PBE+D2 predicts that B1 MgO (001) (12.6 Å thick layer) has a CBM depth below vacuum of 1.54 eV. Experiment gives MgO (Fm-3m) an electron affinity of 0.85 eV.
PBE predicts that SrAl2Si2 (11-20) in P-3m1, no. 164 (8.4 Å thick layer) has a CBM depth below vacuum of 2.93 eV.
WC gives GaAl2P3 (100) in Imm2, no. 44 (5.8 Å thick layer) a CBM depth below vacuum of 5.20 eV.
HSE06@PBE gives MgZnTe2 (11-20) in R3m, no. 160 (8.8 Å thick layer) a CBM depth below vacuum of 3.09 eV.
PBEsol gives MgGeO3 (100) in C2/m, no. 12 (12.4 Å thick layer) a CBM depth below vacuum of 4.88 eV.
LAK gives orthorhombic PbF2 (010) (7.7 Å thick layer) a CBM depth below vacuum of 1.93 eV.
PBEsol predicts that HfSnO4 (001) in P21/c, no. 14 (5.4 Å thick layer) has a CBM depth below vacuum of 4.60 eV.
rev-vdW-DF2 gives a two-dimensional (2D) nanosheet of Tl2ClI in Amm2, no. 38 (1-layer) (remark: doubtful) a CBM depth below vacuum of 2.93 eV.